Computed values

Formula, Functional, Remark, Valence band offset (film relative to the substrate) [eV], Conduction band offset (film relative to the substrate) [eV]
HgI2(001)/CdSnAs2(100) heterostructure, r²SCAN+rVV10 with HSE06 band edges, -, -0.755, 0.823
KErTe2(11-20)/hexagonal MoTe2(0001) heterostructure, r²SCAN+rVV10 with HSE06 band edges, 4f levels left out, 0.422, 0.860
RuAl2(001)/HfS2(0001) heterostructure, r²SCAN+rVV10 with HSE06 band edges, -, 1.71, 0.455
Sb2Te3(0001)/ZnP2(001) heterostructure, r²SCAN+rVV10 with HSE06 band edges, -, 0.462, -1.45
Pnma MoO3(100) on P63/mmc Zr2N2S(0001), r²SCAN+rVV10 with HSE06 band edges, -, -2.35, -0.578
SiO2(001) [I-42d]/rhombohedral Al2O3(01-12) heterostructure, r²SCAN+rVV10 with HSE06 band edges, -, -0.855, -1.22
K3OI(110)/GeS(001) heterostructure, r²SCAN+rVV10 with HSE06 band edges, -, 1.07, 1.73
XeF3(10-1)/Bi2Se3(0001) heterostructure, r²SCAN+rVV10 with HSE06 band edges, -, -3.22, 0.795
InGaP2(112) [zincblende (110)]/PbBr2(100) heterostructure, r²SCAN+rVV10 with HSE06 band edges, -, 2.01, 0.279
NaTmS2(0001)/CuAlSe2(101) heterostructure, r²SCAN+rVV10 with HSE06 band edges, 4f levels left out, 1.75, 2.60
OsAs2(101)/Ge(100) heterostructure, r²SCAN+rVV10 with HSE06 band edges, -, -0.596, -0.0127
MgAl2Se4(0001)/ZnTe(110) heterostructure, r²SCAN+rVV10 with HSE06 band edges, -, -0.114, -0.190